r²SCAN gives Y3FeIn5 (space group P-62m) (remark: not the ground state) a volume of 23.9 Å³ per atom. LDA predicts that tetragonal MgCd (space group P4/mmm) has a bulk modulus of 59 GPa. GW (G0W0@PBE) predicts that orthorhombic Si$_{4}$Ge$_{3}$Sn (space group Pmm2) has a calculated band gap of 0.83 eV. PBEsol predicts that monoclinic Lu$_{2}$AlNbO$_{7}$ (space group Cm) ((001) plane strained biaxially by +1.6%, remaining dimensions unchanged) (remark: doubtful) has a hole mass (harmonic mean over directions) of 3.286 m_e. HSE06 predicts that rhombohedral Cd$_{2}$Zn$_{5}$Te$_{7}$ (space group R3m) ((0001) plane strained biaxially by +1%, remaining dimensions unchanged) has a calculated band gap of 1.73 eV. SevenNet-0 (machine-learned potential) gives cubic Mn$_{3}$Se$_{4}$ (space group Fd-3m) (constrained to the Ni$_{3}$Se$_{4}$ lattice) a shear modulus (Hill average) of 25.61 GPa, a Young's modulus (Hill average) of 68.77 GPa, an elastic constant C11 of 112.1 GPa, an elastic constant C12 of 53.02 GPa, an elastic constant C44 of 23.29 GPa and a Poisson's ratio (Hill average) of 0.342. r²SCAN predicts that monoclinic Os$_{3}$Pd$_{4}$ (space group C2/m) has a formation energy of 0.21 eV per atom. evGW0@r2SCAN gives cubic Li$_{3}$BiO$_{4}$ (space group I-43m) a calculated band gap of 3.63 eV.